Computed values

We ran r²SCAN on a free-standing 0.43 nm thick (100) film of NiAl (Pm-3m) (3 atomic layers, both faces Al-terminated, 300 K, current along [010], by projection on atomic spheres) and found that its fraction of the ballistic conductance carried by layer 1 from the top (Al) is 14.7 % and its fraction of the ballistic conductance carried by layer 2 from the top (Ni) is 70.5 %.